When RbNaIn<sub>2</sub>Si<sub>2</sub> [P4mm, #99] is calculated with PET-OMat-S (machine-learned potential), the Voigt–Reuss–Hill shear modulus is 9.72 GPa, the isotropic Young's modulus in the Voigt–Reuss–Hill (VRH) scheme is 25.37 GPa, the stiffness matrix element C11 is 48.73 GPa, the stiffness matrix element C12 is 21.41 GPa, the stiffness matrix element C13 is 12.45 GPa and the stiffness matrix element C33 is 23.12 GPa.